At the r²SCAN+rVV10 level, the reaction O-ZnCl* + H2O → O-Zn(OH)* + HCl (co-reactant's ligand exchange; following O-H* + ZnCl2 → O-ZnCl* + HCl; the grafted Zn is bonded to one O and one OH of the surface) on α-cristobalite SiO2(101) with 4.9 single silanols per nm² (1.63 nm² cell) shows a slab HOMO energy vs. vacuum before reaction of -7.90 eV, an energy of the slab's lowest unoccupied state relative to the vacuum level before reaction of -2.11 eV and a change in the supercell dipole moment along the outward surface normal from the pre-reaction surface to the TS of -0.18 e Å.